V4CP2 in P-62m, -4.5% uniaxial strain along [11-20] by PET-OMAD-S (machine-learned potential) -> strain energy per atom 21.25 meV per atom, uniaxial stress σ (positive in tension) -13.61 GPa